Calculated properties

Crystal  Functional  Remark  Energy of substitutional H relative to the lowest-energy H configuration there [eV]  Relative stability of the H interstitial (energy above the lowest-energy H state there) [eV]
H diffusion along the Σ3(112)[1-10] symmetric tilt GB in fcc Cu  PBEsol  the same calculation in r2SCAN missed its lab check  0.67  0.00